DFT results

## TiRhCoTl (F-43m)
SevenNet-0 (machine-learned potential) results
Voigt–Reuss–Hill shear modulus: 11.89 GPa
Young's modulus E in the Hill approximation: 34.80 GPa
elastic stiffness coefficient c<sub>11</sub>: 164.3 GPa
elastic stiffness coefficient c<sub>12</sub>: 155.4 GPa
elastic stiffness coefficient c<sub>44</sub>: 22.39 GPa
Poisson's ratio (Voigt–Reuss–Hill average): 0.463

## A15 Ta3Au (Pm-3n)
GGA-PBEsol results
average DOS within approximately ±0.2 eV of the Fermi level: 1.403 states/eV per atom
Voigt–Reuss–Hill shear modulus: 75.43 GPa
Young's modulus E in the Hill approximation: 203.2 GPa
elastic stiffness coefficient c<sub>11</sub>: 423.6 GPa
elastic stiffness coefficient c<sub>12</sub>: 119.6 GPa
elastic stiffness coefficient c<sub>44</sub>: 45.24 GPa

## PbHgSe2 (P4/mmm)
GGA-PBEsol results
formation energy: -0.1 eV atom⁻¹

## BeCu<sub>2</sub>GeS<sub>4</sub> (I-4)
GGA-PBEsol results
average electron effective mass: 0.38 m_e

## Ta<sub>3</sub>Co<sub>4</sub>Ge<sub>4</sub> (Immm)
LDA results
average DOS within approximately ±0.4 eV of the Fermi level: 0.606 states/eV per atom

## Pb3WO6 (Fm-3m)
mBJ results
orientationally averaged effective hole mass (harmonic average): 0.327 m_e

## ordered Sr<sub>0.75</sub>Ca<sub>0.25</sub>Se (Pm-3m), applied [110]–[001] shear of +1.12%
HSE06@PBE results
calculated band-gap energy: 3.1 eV

## IrPb (Cmcm)
GGA-PBEsol results
K<sub>0</sub>: 146 GPa

## CaMgO<sub>4</sub> (R-3), ordering with P-1 symmetry, 50% of pairs unlike
LAK results
orientationally averaged effective hole mass (harmonic average): 2.037 m_e

## SnPb2STe2 (C2/c)
PET-OMat-S (machine-learned potential) results
polycrystalline shear wave velocity: 1.703 km s⁻¹
θ<sub>D</sub> from the mean sound velocity: 178.7 K

## LiNbCoAl (F-43m), -2.4% uniaxial strain along [110]
HSE results
calculated band-gap energy: 0.9 eV

## Hf<sub>3</sub>S<sub>2</sub>Te<sub>4</sub> (P3m1)
rev-vdW-DF2 results
formation energy: -1.1 eV atom⁻¹